Calculated properties

Compound	Symmetry	Functional	Lowest optical phonon at the zone centre (negative if imaginary) [cm⁻¹]
C3HfNbW	P3m1, no. 156	PBEsol	100.8
SrCaAg	I4mm	PET-OMat-S (machine-learned potential)	74.09